Calculated properties

Within r2SCAN+rVV10, Ag2HgI2S [Cmc21, orthorhombic] is found to have an E_f of -0.42 eV atom⁻¹.
Au3BiSbSn [Cmcm, orthorhombic] was studied in r2SCAN+SOC (remark: doubtful: it includes the strain energy of another functional's geometry), where its E_f equals -0.01 eV atom⁻¹.
Within r2SCAN meta-GGA, Ca3Bi3As2PSe3 [Cm] is found to have an E_f of -1.02 eV atom⁻¹.
Within DFT (PBEsol), Mn4Ir3PtSn4 [P-43m] (remark: not the ground state) is found to have an E_f of -0.06 eV atom⁻¹.
Within WC, CsK2S2Tl [Pmn21, orthorhombic] (remark: doubtful: it includes the strain energy of another functional's geometry) is found to have an E_f of -0.90 eV atom⁻¹.
Within WC, C2KO2Rb [Cmcm, orthorhombic] (remark: doubtful: it includes the strain energy of another functional's geometry) is found to have an E_f of -0.82 eV atom⁻¹.
Within DFT (PBEsol), CN6Nb5V2 [P3m1, trigonal] is found to have an E_f of -1.17 eV atom⁻¹.
Al6Cu2MoNb3 [P3m1, trigonal] was studied in OFR2 (remark: doubtful: it includes the strain energy of another functional's geometry), where its E_f equals -0.39 eV atom⁻¹.
Within rVV10, a 2D slab of S10Ti2Zr3 [C2/m, monoclinic] (layer count 1) is found to have an E_f of -1.49 eV atom⁻¹.
La3P2Pt3 [Cmcm, orthorhombic] was studied in r2SCAN meta-GGA, where its E_f equals -1.39 eV atom⁻¹.
Br5ClO6Os3 [Fmm2, orthorhombic] was studied in rev-vdW-DF2 (remark: doubtful: it relaxed to a cell whose proportions differ from the given one's by over 8%), where its E_f equals -0.78 eV atom⁻¹.
Within PET-OMat-S (machine-learned potential), Sc3FeC4 [Immm] is found to have an E_f of -0.49 eV atom⁻¹.
Within optB88-vdW, SnBiSe3 [R-3] is found to have an E_f of -0.36 eV atom⁻¹.
Bi3Se2TeY6 [C2/m, monoclinic] was studied in DFT (PBEsol), where its E_f equals -1.32 eV atom⁻¹.
Within mBEEF, Ag3Br2Cl2 [P-1, triclinic] (remark: doubtful: it includes the strain energy of another functional's geometry) is found to have an E_f of -0.51 eV atom⁻¹.
Within MACE-MPA-0 (machine-learned potential), Na2Se4TaV [P-6m2, hexagonal] is found to have an E_f of -0.87 eV atom⁻¹.